* reaction of H3PO4 with Si(OSiH3)(OH)2–OSiH3 (model compound for SiO2) that cleaves the Si–O linkage in aqueous solution, 1 further explicit water, etchant at 1 mol/L, a second alternative to the lowest path found, associative path: LC-ωPBE-D3(BJ)/SMD//B3LYP-D4 (remark: this method missed its lab check; a structure keeps a stray imaginary mode) maximum Gibbs energy rise from the reactants or any minimum to a later transition state at 25 °C 79.5 kJ mol⁻¹
* cleavage of the Al–N bond by aqueous F⁻ in the AlF2(H2O)-NHAl(OH)2(H2O) cluster model of AlN, explicit solvation by 3 further H2O, 1 mol dm⁻³ etchant, mechanism in which the metal first coordinates the new ligand: r²SCAN-D4/SMD//B3LYP-D4 (remark: this method missed its lab check; the metal has fewer neighbors than in many solids, so may react far more easily than its film; the metal may hold too few waters; ωB97M-V's barriers on metals are below measured ones; forms with a further bridge, which can be much lower, were left out) maximum Gibbs energy rise from the reactants or any minimum to a later transition state at 25 °C 47.8 kJ mol⁻¹, log10(k_Eyring/s⁻¹) per bond at 25 °C with 1 mol/L etchant 4.4
* H2O2-mediated Ti–O bond scission in the TiO2 model cluster Ti(OH)F2-OTi(OH)3 in water without cleavage of the etchant's O–O bond, explicit solvation by 3 further H2O, 1 mol dm⁻³ etchant, mechanism in which the metal first coordinates the new ligand: ωB97M-V/SMD//B3LYP-D4 (remark: this method missed its lab check; the metal has fewer neighbors than in many solids, so may react far more easily than its film; the metal may hold too few waters; ωB97M-V's barriers on metals are below measured ones; forms with a further bridge, which can be much lower, were left out) maximum Gibbs energy rise from the reactants or any minimum to a later transition state at 25 °C 38.3 kJ mol⁻¹, log10(k_Eyring/s⁻¹) per bond at 25 °C with 1 mol/L etchant 6.1
* the aqueous cleavage of the Si-Si bond of Si(SiH3)2F-SiH3 (a cluster model of silicon) by water (helped by H3PO4), 3 further explicit waters, etchant at 1 mol/L, an alternative to the lowest path found, associative path: ωB97M-V/C-PCM//B3LYP-D4 (remark: this method missed its lab check) maximum Gibbs energy rise from the reactants or any minimum to a later transition state at 25 °C 132.1 kJ mol⁻¹